| crystal | symmetry | system | functional | total-energy difference E − E_P-3m1 [meV atom⁻¹] |
|---|---|---|---|---|
| B3 MgTe | - | - | PET-OMat-S+D3(BJ) (machine-learned potential) | -43.69 |
| Sn3Se2Te | No. 164 | relaxed from P3m1 | rev-vdW-DF2 | 0.00 |